[DFT (r2SCAN)] m-hafnia, (S_O–Liᵢ) defect complex (remark: S_O–Li_i(+5) may not be converged; a level of S_O–Li_i may be missing): metastable transition level above valence band (+6/+5) = -0.40 eV, metastable transition level above valence band (+5/+4) = 0.98 eV